Computed values

orthorhombic GaKO2 (Pna2_1, orthorhombic) / GGA-PBEsol / ΔEf: -1.9 eV per atom
Ca2SnPb3Te6 (C2) / r²SCAN (remark: doubtful) / electron effective mass m*: 0.16 mₑ